Simulation summary

At the LDA level, Hf2IrSi2 in C2/m (at 6 GPa) shows a density of states within about 0.2 eV of the Fermi level of 0.466 states/eV per atom.
At the vdW-DF level, Co2LiSi in Fm-3m (on the lattice of Co2FeSi) shows a density of states within about 0.2 eV of the Fermi level of 0.714 states/eV per atom, a mean Fermi velocity of 3.310 10⁵ m/s and a largest spin moment on one atom of 0.000 μB.
At the WC level, Hf2Ta3As4 in Cm shows a density of states within about 0.2 eV of the Fermi level of 0.476 states/eV per atom.
At the GAM level, C₅CrSi₃W in P3m1, trigonal (cell parameters taken from WTiSi₃C₅) shows a density of states within about 0.2 eV of the Fermi level of 0.247 states/eV per atom, a spin polarisation near the Fermi level of 6.27 % and a largest spin moment on one atom of 2.425 μB.
At the r2SCAN level, IrPd₅ in C2/m, monoclinic (cell parameters taken from IrNi₅) shows a density of states within about 0.2 eV of the Fermi level of 1.117 states/eV per atom.
According to HSE06, MgY₂ in I4/mmm, tetragonal (cell parameters taken from MgLa₂) has a density of states within about 0.2 eV of the Fermi level of 0.938 states/eV per atom, a mean Fermi velocity of 2.976 10⁵ m/s, a shear modulus (Hill average) of 24.55 GPa, a Young's modulus (Hill average) of 55.61 GPa, an elastic constant C11 of 42.80 GPa and an elastic constant C12 of 15.30 GPa.
At the LDA level, Pt₃RuSi₄Ti₂ in P4̄m2, tetragonal (at 15 gigapascals) shows a density of states within about 0.2 eV of the Fermi level of 0.393 states/eV per atom.
According to r²SCAN+SOC, KTe₂Zr in R3m, rhombohedral has a density of states within about 0.2 eV of the Fermi level of 0.592 states/eV per atom.